* gaseous Al(CH3CH(CH2)CH3)2(N(CH3)2), 10 Pa diluted in 100 Pa N<sub>2</sub>: unimolecular rate theory on ωB97M(2)//PBE0-D3(BJ) (remark: the same calculation in ωB97M-V missed its lab check on main-group rates) log10 of the total unimolecular decomposition rate constant in s⁻¹ at 100 °C, one-step channels -6.8, log10 of the total unimolecular decomposition rate constant in s⁻¹ at 200 °C, one-step channels -2.6, log10 of the total unimolecular decomposition rate constant in s⁻¹ at 300 °C, one-step channels 0.2, log10 of the total unimolecular decomposition rate constant in s⁻¹ at 400 °C, one-step channels 2.2, temperature needed for one-step unimolecular decomposition at a total rate of 0.01 s⁻¹ 220 °C
* an adlayer of atomic N on Si-terminated HfSi(210) (axes b < c < a), 1.07 nm² cell: optB88-vdW//rev-vdW-DF2 (remark: not checked against measurements; the surface itself rearranges; may be far too high, as forms that rebuild the surface were set aside) adlayer formation energy per adsorbate at 15.9/nm², with gas-phase N<sub>2</sub> as the reference state -1.27 eV, adlayer formation energy per adsorbate at 16.8/nm², with gas-phase N<sub>2</sub> as the reference state -1.19 eV